| Crystal | Case | Functional | Remark | Coverage-induced change in adsorption energy from the clean surface (positive if weaker) [eV] |
|---|---|---|---|---|
| H2 adsorbed on Ru(0001) precovered with 1.3 dmpd per nm² | 1.59 nm² cell, dmpd: 2,4-dimethylpentadienyl | optB88-vdW//rev-vdW-DF2 | the same calculation in rev-vdW-DF2 missed its lab check on clean surfaces; it may split as it lands; the clean surface's cell may differ in width | -0.03 |
| HI on the (110) surface of molybdenum precovered with 10.7 oxygen atoms per nm² | A = 1.12 nm² | rev-vdW-DF2 | this method missed its lab check on clean surfaces; an adsorbed state may be short-lived; the layer has a lower arrangement that the search missed | 0.07 |
| CH3C(O)CHC(CH2)O on the (111) surface of rhodium precovered with 15.9 silicon atoms per nm² | A = 1.57 nm² | optB88-vdW//rev-vdW-DF2 | the same calculation in rev-vdW-DF2 missed its lab check on clean surfaces; the clean surface's cell may differ in width | -0.04 |
| Ir(EtCp)(chd) adsorbed on Ir(211) precovered with 7.7 O per nm² | 1.82 nm² cell, chd: 1,3-cyclohexadiene | rev-vdW-DF2 | this method missed its lab check on clean surfaces; it binds differently on the clean surface | 3.03 |